Simulation summary

rVV10 run on NbWMoSe6 (space group Cm, no. 8), Bi substitutional on Se (site 3 of 6), 1 in 18 finished: substitution energy E_sub = 2.05 eV
PET-MAD-S 1.6 (machine-learned potential) run on Cs2NaLuAt6 (space group Fm-3m, no. 225), neutral Na antisite on the At site, 30-atom cell, from the pure elements finished: formation energy E_f = 1.30 eV
GGA-PBEsol run on MgAlB4 (space group P6/mmm), (11-20) surface, 4.5 Å film finished: E_vac − E_F = 4.68 eV
optB88-vdW run on Sr2RuGa3 (space group P63/mmc, no. 194) finished: electronic density of states near the Fermi level (within about 0.4 eV) = 0.595 states/eV per atom
SevenNet-l3i5 (machine-learned potential) run on Ti3Ni5 (110) surface (space group P4/mmm, no. 123), 4.3 Å film finished: E_surf = 1.24 J/m2
DFT-LDA run on pyrite-type MgSe2 finished: theoretical largest E_g near the Fermi energy = 1.669 eV, theoretical E_LUMO − E_HOMO = 1.669 eV
r2SCAN+D3(BJ) run on Ge4Ga4Bi4SeS3 (space group P3m1) finished: theoretical band gap E_g = 0.22 eV
HSE run on TiPd2Au4 (space group C2/m), Mo substituting for Ti, 1 in 4 finished: electronic density of states near the Fermi level (within about 0.4 eV) = 0.331 states/eV per atom